Simulation summary

Pb4S5Se2Sn3 [R3m, No. 160], ε_biax = -1% in the (0001) plane by DFT (PBE) => a 4.200 Å, unit-cell edge length c 73.48 Å, calculated density 6.671 g/cm³, average nearest-neighbor distance 2.967 Å, shortest S nearest-neighbour distance 2.928 Å, longest center-to-vertex distance in the S coordination polyhedron 3.003 Å
CsRb2Mn3F9 [P63/mmc] by PBE+U => maximum atom-resolved spin moment 4.660 μB